DFT results

Q: What does r2SCAN+rVV10 give for CdSr2As2 (No. 36)?
A: The ρ is 4.68 g/cm3 and the E_coh is 3.27 eV atom⁻¹.